DFT results

| Compound | Space group | System | measured | Method | Remark | Result |
|---|---|---|---|---|---|---|
| RbKCuVSe4 | F222 | - | - | r²SCAN+rVV10 | - | area-averaged γ of the equilibrium crystal shape (ECS) 0.30 J/m2; percentage area of the main crystallographic form in the equilibrium habit 37 %; flatness of the Wulff polyhedron 1.18; degree of elongation of the equilibrium particle shape 2.44; Wulff shape sphericity Ψ 0.82; formation energy of a 5-nanometer particle -0.976 eV per atom |
| SSeTa$_4$ | P4mm, no. 99 | - | - | r²SCAN+rVV10 | - | area-averaged γ of the equilibrium crystal shape (ECS) 0.72 J/m2; percentage area of the main crystallographic form in the equilibrium habit 73 %; flatness of the Wulff polyhedron 5.64; degree of elongation of the equilibrium particle shape 1; Wulff shape sphericity Ψ 0.59; formation energy of a 5-nanometer particle -0.447 eV per atom |
| SeZn | P3, no. 143 | - | SeZn (F-43m): surface energy 0.6 J/m² ((110) face, fracture energy, fracture experiments) | r²SCAN+rVV10 | - | area-averaged γ of the equilibrium crystal shape (ECS) 0.51 J/m2; flatness of the Wulff polyhedron 1; formation energy of a 5-nanometer particle -0.696 eV per atom |
| Ag$_3$Au$_{15}$Ba$_3$Cs$_2$ | R3m, no. 160 | - | - | r²SCAN+rVV10 | - | area-averaged γ of the equilibrium crystal shape (ECS) 0.32 J/m2; percentage area of the main crystallographic form in the equilibrium habit 72 %; flatness of the Wulff polyhedron 4.94; degree of elongation of the equilibrium particle shape 1; Wulff shape sphericity Ψ 0.62; formation energy of a 5-nanometer particle -0.241 eV per atom |
| IrO$_4$Sr$_2$ | P-62m, no. 189 | - | - | r2SCAN | with most of the surface rearranged | area-averaged γ of the equilibrium crystal shape (ECS) 1.04 J/m2; percentage area of the main crystallographic form in the equilibrium habit 33 %; flatness of the Wulff polyhedron 1.09; degree of elongation of the equilibrium particle shape 1; Wulff shape sphericity Ψ 0.96; formation energy of a 5-nanometer particle -2.014 eV per atom |
| HgK$_2$S$_4$Sn | I-42m, no. 121 | - | - | r²SCAN+rVV10 | - | area-averaged γ of the equilibrium crystal shape (ECS) 0.40 J/m2; percentage area of the main crystallographic form in the equilibrium habit 41 %; flatness of the Wulff polyhedron 1; degree of elongation of the equilibrium particle shape 1.76; Wulff shape sphericity Ψ 0.90; formation energy of a 5-nanometer particle -0.817 eV per atom |
| SeTa$_2$Te$_3$ | Cm, no. 8 | - | - | r²SCAN+D4 | - | area-averaged γ of the equilibrium crystal shape (ECS) 0.33 J/m2; percentage area of the main crystallographic form in the equilibrium habit 39 %; flatness of the Wulff polyhedron 2.04; degree of elongation of the equilibrium particle shape 1.18; Wulff shape sphericity Ψ 0.81; formation energy of a 5-nanometer particle -0.450 eV per atom |
| Bi$_3$O$_5$Rb | P2$_1$/c, no. 14 | - | - | r2SCAN | - | area-averaged γ of the equilibrium crystal shape (ECS) 0.33 J/m2; percentage area of the main crystallographic form in the equilibrium habit 41 %; flatness of the Wulff polyhedron 1.15; degree of elongation of the equilibrium particle shape 1.47; Wulff shape sphericity Ψ 0.88; formation energy of a 5-nanometer particle -1.322 eV per atom |
| Ba$_2$CsMo$_2$O$_{12}$Re | C2/c, no. 15 | - | - | r2SCAN | - | area-averaged γ of the equilibrium crystal shape (ECS) 0.24 J/m2; percentage area of the main crystallographic form in the equilibrium habit 58 %; flatness of the Wulff polyhedron 3.09; degree of elongation of the equilibrium particle shape 1.03; Wulff shape sphericity Ψ 0.75; formation energy of a 5-nanometer particle -2.467 eV per atom |
| AcNbO$_4$ | P2/c, no. 13 | - | - | PBEsol | - | area-averaged γ of the equilibrium crystal shape (ECS) 0.69 J/m2; percentage area of the main crystallographic form in the equilibrium habit 42 %; flatness of the Wulff polyhedron 1.08; degree of elongation of the equilibrium particle shape 1.56; Wulff shape sphericity Ψ 0.87; formation energy of a 5-nanometer particle -3.097 eV per atom |
| BeK$_2$S$_4$Si | C2/c, no. 15 | - | - | r2SCAN | - | area-averaged γ of the equilibrium crystal shape (ECS) 0.29 J/m2; percentage area of the main crystallographic form in the equilibrium habit 19 %; flatness of the Wulff polyhedron 1.44; degree of elongation of the equilibrium particle shape 1.09; Wulff shape sphericity Ψ 0.90; formation energy of a 5-nanometer particle -1.204 eV per atom |
| Bi$_{17}$Se$_2$ | R-3m, no. 166 | - | - | r²SCAN+rVV10 | - | area-averaged γ of the equilibrium crystal shape (ECS) 0.39 J/m2; percentage area of the main crystallographic form in the equilibrium habit 33 %; flatness of the Wulff polyhedron 1.45; degree of elongation of the equilibrium particle shape 1; Wulff shape sphericity Ψ 0.88; formation energy of a 5-nanometer particle 0.051 eV per atom |
| Ba$_2$Ge$_3$Si | P-3m1, no. 164 | - | - | r²SCAN+rVV10 | - | area-averaged γ of the equilibrium crystal shape (ECS) 0.66 J/m2; percentage area of the main crystallographic form in the equilibrium habit 35 %; flatness of the Wulff polyhedron 1; degree of elongation of the equilibrium particle shape 1.25; Wulff shape sphericity Ψ 0.94; formation energy of a 5-nanometer particle -0.437 eV per atom |
| O$_2$TeY$_2$ | I4/mmm, no. 139 | - | - | r2SCAN | - | area-averaged γ of the equilibrium crystal shape (ECS) 0.84 J/m2; percentage area of the main crystallographic form in the equilibrium habit 40 %; flatness of the Wulff polyhedron 1.44; degree of elongation of the equilibrium particle shape 1; Wulff shape sphericity Ψ 0.92; formation energy of a 5-nanometer particle -3.123 eV per atom |
| DyAsTe | P4/nmm | face: (0 0 1) | - | r2SCAN | - | area-averaged γ of the equilibrium crystal shape (ECS) 0.39 J/m2; percentage area of the main crystallographic form in the equilibrium habit 50 %; flatness of the Wulff polyhedron 2.45; degree of elongation of the equilibrium particle shape 1; Wulff shape sphericity Ψ 0.78; formation energy of a 5-nanometer particle -1.226 eV per atom |
| NaSc5Ir4Au2 | P4/mmm | - | - | PBEsol | - | area-averaged γ of the equilibrium crystal shape (ECS) 1.09 J/m2; percentage area of the main crystallographic form in the equilibrium habit 53 %; flatness of the Wulff polyhedron 2.45; degree of elongation of the equilibrium particle shape 1; Wulff shape sphericity Ψ 0.79; formation energy of a 5-nanometer particle -0.674 eV per atom |
| Al$_{22}$CsNi$_{32}$Te$_2$ | P4/mmm, no. 123 | - | - | r2SCAN | - | area-averaged γ of the equilibrium crystal shape (ECS) 0.62 J/m2; percentage area of the main crystallographic form in the equilibrium habit 75 %; flatness of the Wulff polyhedron 5.8; degree of elongation of the equilibrium particle shape 1; Wulff shape sphericity Ψ 0.56; formation energy of a 5-nanometer particle -0.466 eV per atom |
| Ca$_2$Ru$_4$Si$_4$Sr | I4mm, no. 107 | - | - | r2SCAN | - | area-averaged γ of the equilibrium crystal shape (ECS) 0.73 J/m2; percentage area of the main crystallographic form in the equilibrium habit 71 %; flatness of the Wulff polyhedron 4.63; degree of elongation of the equilibrium particle shape 1; Wulff shape sphericity Ψ 0.63; formation energy of a 5-nanometer particle -0.556 eV per atom |
| LaNiO3 | P-62c | - | - | r2SCAN | - | area-averaged γ of the equilibrium crystal shape (ECS) 1.20 J/m2; percentage area of the main crystallographic form in the equilibrium habit 32 %; flatness of the Wulff polyhedron 1.02; degree of elongation of the equilibrium particle shape 1; Wulff shape sphericity Ψ 0.97; formation energy of a 5-nanometer particle -2.332 eV per atom |
| Si$_{26}$Tl$_3$ | P-3m1, no. 164 | - | - | PBEsol | with most of the surface rearranged | area-averaged γ of the equilibrium crystal shape (ECS) 0.62 J/m2; percentage area of the main crystallographic form in the equilibrium habit 67 %; flatness of the Wulff polyhedron 3.86; degree of elongation of the equilibrium particle shape 1; Wulff shape sphericity Ψ 0.67; formation energy of a 5-nanometer particle 0.186 eV per atom |
| NaSr2(SO4)2(OH) | P3121 | - | - | r2SCAN | - | area-averaged γ of the equilibrium crystal shape (ECS) 0.41 J/m2; percentage area of the main crystallographic form in the equilibrium habit 42 %; flatness of the Wulff polyhedron 1; degree of elongation of the equilibrium particle shape 1.99; Wulff shape sphericity Ψ 0.87; formation energy of a 5-nanometer particle -2.150 eV per atom |
| S$_3$Se$_2$Ta$_{11}$ | C2/m, no. 12 | - | - | r²SCAN+rVV10 | - | area-averaged γ of the equilibrium crystal shape (ECS) 0.83 J/m2; percentage area of the main crystallographic form in the equilibrium habit 69 %; flatness of the Wulff polyhedron 5.14; degree of elongation of the equilibrium particle shape 1.03; Wulff shape sphericity Ψ 0.61; formation energy of a 5-nanometer particle -0.367 eV per atom |
| Cu$_2$KNa$_2$Ni$_4$Sn$_6$Zr$_5$ | P3m1, no. 156 | - | - | r²SCAN+rVV10 | - | area-averaged γ of the equilibrium crystal shape (ECS) 0.41 J/m2; percentage area of the main crystallographic form in the equilibrium habit 80 %; flatness of the Wulff polyhedron 7.05; degree of elongation of the equilibrium particle shape 1; Wulff shape sphericity Ψ 0.52; formation energy of a 5-nanometer particle -0.386 eV per atom |
| BCY | Cmcm, no. 63 | - | - | PBEsol | - | area-averaged γ of the equilibrium crystal shape (ECS) 1.25 J/m2; percentage area of the main crystallographic form in the equilibrium habit 77 %; flatness of the Wulff polyhedron 1.08; degree of elongation of the equilibrium particle shape 1.43; Wulff shape sphericity Ψ 0.87; formation energy of a 5-nanometer particle -0.340 eV per atom |
| B$_8$ClN$_3$Sc$_8$ | P3m1, no. 156 | - | - | r2SCAN | - | area-averaged γ of the equilibrium crystal shape (ECS) 0.80 J/m2; percentage area of the main crystallographic form in the equilibrium habit 76 %; flatness of the Wulff polyhedron 6.17; degree of elongation of the equilibrium particle shape 1; formation energy of a 5-nanometer particle -1.219 eV per atom |
| SSi$_3$Ti$_2$ | Cmcm, no. 63 | - | - | r2SCAN | - | area-averaged γ of the equilibrium crystal shape (ECS) 0.91 J/m2; percentage area of the main crystallographic form in the equilibrium habit 55 %; flatness of the Wulff polyhedron 2.76; degree of elongation of the equilibrium particle shape 1.06; Wulff shape sphericity Ψ 0.78; formation energy of a 5-nanometer particle -0.666 eV per atom |
| WIr8Tl | Cmmm | - | - | r2SCAN | - | area-averaged γ of the equilibrium crystal shape (ECS) 0.72 J/m2; percentage area of the main crystallographic form in the equilibrium habit 80 %; flatness of the Wulff polyhedron 7.89; degree of elongation of the equilibrium particle shape 1; Wulff shape sphericity Ψ 0.50; formation energy of a 5-nanometer particle 0.138 eV per atom |
| GeS$_2$ | P4$_2$/nmc, no. 137 | - | - | rev-vdW-DF2 | - | area-averaged γ of the equilibrium crystal shape (ECS) 0.29 J/m2; percentage area of the main crystallographic form in the equilibrium habit 57 %; flatness of the Wulff polyhedron 2.76; degree of elongation of the equilibrium particle shape 1; Wulff shape sphericity Ψ 0.76; formation energy of a 5-nanometer particle -0.257 eV per atom |
| RbLa3Hf4Ta2Te2O24 | P-3 | - | - | r2SCAN | - | area-averaged γ of the equilibrium crystal shape (ECS) 0.63 J/m2; percentage area of the main crystallographic form in the equilibrium habit 66 %; flatness of the Wulff polyhedron 3.58; degree of elongation of the equilibrium particle shape 1; formation energy of a 5-nanometer particle -2.911 eV per atom |
| In$_2$TiZr | I4/mmm, no. 139 | - | - | r2SCAN | - | area-averaged γ of the equilibrium crystal shape (ECS) 1.24 J/m2; flatness of the Wulff polyhedron 1; degree of elongation of the equilibrium particle shape 1.22; Wulff shape sphericity Ψ 0.91; formation energy of a 5-nanometer particle -0.135 eV per atom |
| LaO$_9$Sb$_3$ | P2$_1$/m, no. 11 | - | - | r2SCAN | - | area-averaged γ of the equilibrium crystal shape (ECS) 1.26 J/m2; percentage area of the main crystallographic form in the equilibrium habit 29 %; flatness of the Wulff polyhedron 1.33; degree of elongation of the equilibrium particle shape 1.01; Wulff shape sphericity Ψ 0.90; formation energy of a 5-nanometer particle -1.838 eV per atom |
| Li$_2$N$_5$Ti$_4$ | P-3m1, no. 164 | - | - | r2SCAN | - | area-averaged γ of the equilibrium crystal shape (ECS) 0.68 J/m2; percentage area of the main crystallographic form in the equilibrium habit 76 %; flatness of the Wulff polyhedron 6.02; degree of elongation of the equilibrium particle shape 1; Wulff shape sphericity Ψ 0.55; formation energy of a 5-nanometer particle -1.532 eV per atom |